DFT results

| crystal | symmetry | system | theory | remark | result | measured |
|---|---|---|---|---|---|---|
| Ti | Im-3m | - | DFT (PBE) | - | density 4.637 g/cm³; mean distance to the nearest neighbour 2.813 Å; lattice constant a 3.249 Å; mean distance from the Ti site to its 8 nearest neighbours 2.813 Å | density = 4.32 g/cm³ (β, bcc, high-temperature phase, actual measurement temperature unclear), a = 3.315 Å (β (bcc), high-temperature phase) |
| Fe3Ge | Pm-3m | - | RPBE | - | formation energy -0.08 eV/atom | - |
| TiWO<sub>5</sub> | Pmc2<sub>1</sub>, no. 26 | - | DFT (PBE) | - | electron effective mass 0.95 m_e | - |
| BaHfO2S | P4/mmm | at 3 GPa | DFT (PBE) | - | elastic constant C33 213.8 GPa; elastic constant C44 46.76 GPa | - |
| Ta<sub>2</sub>NbC<sub>3</sub> | C2/m, no. 12 | - | DFT (PBEsol) | - | formation energy -0.68 eV/atom | - |
| PbSn<sub>2</sub>Se<sub>3</sub> | P-3m1, no. 164 | -4.5% uniaxial strain along [0001] | SevenNet-l3i5 (machine-learned potential) | - | volume 28.2 Å³/atom | - |
| Fe<sub>3</sub>NiB<sub>2</sub> | Fmm2, no. 42 | +1% biaxial strain in the (001) plane | DFT-LDA | - | volume 8.4 Å³/atom | - |
| Hf<sub>2</sub>S (dihafnium sulfide) | P6<sub>3</sub>/mmc, no. 194 | at 8 GPa | DFT (PBEsol) | doubtful: the average over energy may be far from the value at the Fermi level itself, and can even change the other way | density of states within about 0.2 eV of the Fermi level 0.406 states/eV per atom | - |
| LaAgOSe | I4<sub>1</sub>md, no. 109 | on the lattice of GdAgOSe | DFT (PBEsol) | - | mean distance to the nearest neighbour 2.314 Å; mean distance from the La site to its first shell of neighbours 2.142 Å | - |
| Ba2CoCuO6 | P-3m1 | -3% uniaxial strain along [0001] | DFT (PBEsol) | doubtful | largest spin moment on one atom 0.647 μB; energy relative to the unstrained cell 5.777 meV/atom; uniaxial stress, positive in tension -7.572 GPa | - |
| 1T-SnSe2 | P-3m1 | - | GW (G0W0 from PBE) | - | computed smallest direct gap 1.337 eV | smallest direct gap = 1.62 eV (CdI2 type, single crystal, 300 K, forbidden direct transitions, optical absorption edge) |
| MnP-type platinum monosilicide | - | -1% uniaxial strain along [010] | WC | - | computed band gap 0.00 eV | unstrained PtSi (B31, Pnma): band gap = 0 eV (a metal, no gap) |